Simulation summary

a-In–Ga–Zn–O with cation ratio In:Ga:Zn = 10:1:1, metal atom (of those within 4 Å) whose 1s level changes most at interstitial H (charge +1) by HSE06 ΔSCF on r2SCAN geometries (remark: not checked against measurements; a learned potential made the glass; some sites aren't minima in HSE06; some sites include a lasting rearrangement of the glass) => dispersion (1 s.d.) of indium 3d core-level shifts among the 22 such sites occupied by indium 0.28 eV
a-InGaZnO4 at a low density of 5.53 g/cm³, nearest metal to an H on metal at an O vacancy holding one H (charge -1; with two electrons trapped on metals) by HSE06 ΔSCF on r2SCAN geometries (remark: not checked against measurements; a learned potential made the glass; some sites may ionize in a larger cell; some sites aren't minima in HSE06; most sites are probably less stable than at charge +1) => dispersion (1 s.d.) of indium 3d core-level shifts among the 4 such sites occupied by indium 0.14 eV